Computed values

According to r2SCAN+rVV10, a barium-on-molybdenum substitution (BaMo) in molybdenite (MoS2) [No. 194] (remark: this charge state isn't settled) has a net atomic charge of Ba from Bader analysis, defect charge state 0 of 1.21 e, a net atomic charge of Ba from Bader analysis, defect charge state -1 of 1.18 e and a net atomic charge of Ba from Bader analysis, defect charge state -3 of 1.09 e.
According to r2SCAN, a barium-on-carbon substitution (BaC) in 3C-SiC has a net atomic charge of Ba from Bader analysis, defect charge state +4 of 1.33 e, a net atomic charge of Ba from Bader analysis, defect charge state +3 of 1.31 e, a net atomic charge of Ba from Bader analysis, defect charge state +2 of 1.29 e and a net atomic charge of Ba from Bader analysis, defect charge state +1 of 1.27 e.